First-principles data

## 4H-SiC [P63mc], As on Si's site next to interstitial F, in its lowest form at each charge
DFT-r2SCAN results
remark: not checked against measurements
defect relaxation volume for q = 0: 10.8 Å3
slope of the defect formation energy versus biaxial strain in the (001) plane (tensile positive) for charge state 0: -267 meV/%
dE_f/dε for uniaxial stress ∥ [100] (ε > 0 in tension, q = 0, min. over orientations): -111 meV/%
rate of change of the formation energy with uniaxial-stress tensile strain along [100], q = 0, highest value over orientations: -99 meV/%

## α-quartz SiO₂ [P3₂21], interstitial Ag, μ_tot(q = +1) = 0 μB, μ_tot(q = 0) = 1 μB
DD-r2SCAN + one-dimensional multiphonon theory with HSE06 coupling results
remark: one charge is never the lowest (negative U); one vibration describes it poorly; from an extrapolated curve; near or past the s-wave limit, so it only shows fast capture; such values missed their lab check badly, and real capture can be far faster
electron capture cross-section σ_n at 300 K via direct multiphonon emission, defect charge q = +1 before capture: 1.4e-14 cm²

## non-crystalline InGaZnO₄, Ga atom (bonded to 4 O; 2.77 Å from the defect) at interstitial H (charge +1; as a hydroxyl; nearest metals In at 2.5 Å, In at 2.7 Å, In at 2.7 Å, Ga at 2.7 Å and Ga at 2.8 Å)
LAK on r2SCAN geometries results
remark: such values missed their lab check; a learned potential made the glass
NQCC C_Q for Ga-71: -11.6 MHz

## β-Si₃N₄(0001) (6.0 NH₂/nm², 6.0 NH/nm²), C atom (in C6H15O3Si; bonded to 2 H, O and C; one of 3 alike) of the adsorbed product of the step N-H* + Si(OEt)4 → N-Si(OEt)3* + EtOH, adsorbed at a surface density of 0.67 × 10¹⁴ per cm²
PBEsol ΔSCF on r2SCAN+rVV10 geometries results
remark: not checked against measurements; the product may have lower forms
core-level C 1s binding-energy shift (relative to C bonded to 2 H, O and C in gaseous Si(OEt)4): -1.12 eV

## α-GaN, K atom occupying a Ga lattice site, μ_tot(q = +1) = 1 μB, μ_tot(q = 0) = 2 μB
HISS results
remark: the spin is unsure; may be a broken-symmetry spin state; other motions may carry the capture; such barriers missed their lab check, and real ones can be far lower
Marcus barrier height for electron trapping at the defect with charge +1: 1.61 eV

## amorphous In-Ga-O with In:Ga = 1:5, In atom (neighbours O at 2.08, 2.10, 2.27 and 2.46 Å; H at 2.19 Å; nearest metal Ga at 2.67 Å; 1.89 Å from the defect) at an O vacancy holding one H (charge 0; as H on metal; the missing O was bonded to 1 In and 2 Ga; nearest metals In at 1.9 Å, Ga at 2.0 Å, Ga at 2.3 Å, Ga at 3.2 Å and Ga at 3.6 Å)
LAK on r2SCAN geometries results
remark: not checked against measurements; a learned potential made the glass; the isotropic part lacks core polarization; this form is never the stable one in HSE06
isotropic hyperfine interaction with the indium-115 nucleus: 2385 MHz
¹¹⁵In hyperfine coupling tensor principal component (smallest in magnitude): 2305 MHz
principal value of A(¹¹⁵In) with the second-largest magnitude: 2307 MHz
largest-magnitude principal value of the ¹¹⁵In hyperfine tensor: 2544 MHz

## gaseous PH2(NEt2)
PBE0-D3(BJ) results
shortest centre–ligand P–H bond length: 1.419 Å
d_max(P-H), center to ligand: 1.435 Å
d(P-N), centre to ligand: 1.700 Å
IAO charge on the central P: 0.34 e
QTAIM atomic charge q(P) at the central atom: 1.74 e

## substitutional nitrogen impurity (N_O) in amorphous In-Ga-Zn-O of composition In:Ga:Zn = 4:1:1
DD-PBE0 results
remark: a learned potential made the glass; not checked against measurements, and a related check on crystals missed
std. dev. of the charge-state transition level ε(+1/-1) over sites: 0.24 eV
σ[ε(+1/-1) − E_V] over sites: 0.26 eV

## a-In–Ga–Zn–O with cation ratio In:Ga:Zn = 1:4:1, In atom (neighbours O at 2.11, 2.12 and 2.16 Å; nearest metal Ga at 3.35 Å; 1.6 Å from the defect) with the most spin in its sphere at an O vacancy (charge +1; the missing O was bonded to 1 In and 2 Ga; nearest metals In at 1.6 Å, Ga at 2.6 Å, Ga at 3.1 Å, Zn at 3.3 Å and Ga at 3.4 Å)
LAK on r2SCAN geometries results
remark: a learned potential made the glass; this form is never the stable one in HSE06
s-projected atomic spin population (PAW sphere): 0.225 electrons
α minus β p-electron population in the atom's PAW sphere: 0.093 electrons
d component of the site-projected spin magnetisation (PAW sphere): -0.006 electrons

## undercoordinated C site (three Si neighbors, one dangling bond) to which F has been added near the boundary between Al₂O₃ and 4H-SiC(0001), 1.1 Å from the Al₂O₃/4H-SiC(0001̄) C-face interface (interface 2), on the 4H-SiC side
DFT-HSE06 results
remark: one site in one model; the site was built around H, so may be tight; a lower structure may be missing; the passivant also bonds to other atoms; includes a wider rearrangement of the stack; not checked against measurements
binding energy (positive if bound) relative to interstitial F 4.8 Å into the 4H-SiC (Fermi level at mid-gap of 4H-SiC): 3.13 eV
binding energy (positive if bound) relative to interstitial F 4.8 Å into the 4H-SiC (Fermi level at the CBM of 4H-SiC): -0.01 eV

## H/Si(001)-(2×1), H-covered everywhere but the reaction site, reaction Ge2H6(g) → GeH3* + GeH3* (dissociative adsorption) at the two atoms of one dimer (bare Ge and bare Ge), A = 2.36 nm² per surface cell
transition-state theory on HSE06-D3(BJ)//r2SCAN+rVV10 results
remark: r2SCAN+rVV10 missed its lab check on barriers
log10 of the rate constant in s⁻¹ from the adsorbed state at 800 °C: 9.7
log10 of the rate constant in s⁻¹ from the adsorbed state at 1000 °C: 10.1

## a free-standing (101) film of 8 cation layers cut from polar orthorhombic (Pca21) HfO2, polar axis c, with 1 H2O taken up on each face and 1 × (H⁺ taken off on the positive face and H⁺ added on the negative face) per 36 Å² cell
r2SCAN+rVV10 results
remark: not checked against measurements
cation layer 1–2 spacing change vs. bulk (layer 1 at the positive polar face): -9.6 %
cation layer 2–3 spacing change vs. bulk (layer 1 at the positive polar face): 1.3 %
cation layer 3–4 spacing change vs. bulk (layer 1 at the positive polar face): 0.5 %
cation layer 4–5 spacing change vs. bulk (layer 1 at the positive polar face): -0.2 %
cation layer 5–6 spacing change vs. bulk (layer 1 at the positive polar face): -1.0 %
cation layer 6–7 spacing change vs. bulk (layer 1 at the positive polar face): 2.2 %

## acid dissociation [Sb(OH)₂(H₂O)₂]⁺(aq) ⇌ [Sb(OH)₃](aq) + H₂O + H⁺(aq)
PBE0-D3(BJ)/SMD//B3LYP-D4 with 12 explicit outer waters results
remark: the same calculation in ωB97M-V/SMD missed its lab check; the method's mean absolute error on like measurements is 2.2 log units
acidity constant pK_a at 25 °C: 0.8

## isolated neutral Cu–Sn atom pair, Φ = V/V_C, with V_C the bare-nucleus Coulomb repulsion, lowest electronic state found
scalar-relativistic r2SCAN results
remark: not checked against measurements
screening function at r = 2.2 Å: -0.000216

## alpha-Al₂O₃, P atom occupying an Al lattice site, orientationally averaged, 1×10²⁰ cm⁻³ defects in the -2 charge state, P displaced from the lattice site on relaxation, without phonon–carrier scattering
r2SCAN + T-matrix and Boltzmann transport results
remark: this method missed its lab check on dopants that give free carriers; the defect's scattering is probably a little low
lattice thermal conductivity κ_L at 300 K including only the force-constant perturbation of the defect: 27.1 W/(m K)

## interstitial C at the coincidence interface of tetragonal MoSi2(110) with N-terminated TiN(111), one solute atom per 0.71 nm², matched at 4:9 surface cells, rotated by 0.1°, TiN strained by 0.9% and 0.6%
DFT-PBEsol results
remark: the same calculation in r2SCAN missed its lab check; an idealized interface, with no sites tried inside the TiN; the fracture surfaces are metastable
Rice-Wang change in cleavage work per impurity atom (negative when embrittling), impurity left on the TiN side of the cleaved interface: -0.85 eV